Calculated properties

* trigonal CaMg₂AsP (P3m1), superlattice period 3 + 3: PET-MAD-S 1.6 (machine-learned potential) enthalpy of formation -1.1 eV per atom